## MgZn3O4 [C2/m], (001) surface, 11.1 Å film
HSE06 hybrid DFT results
conduction band minimum below the vacuum level: 3.5 eV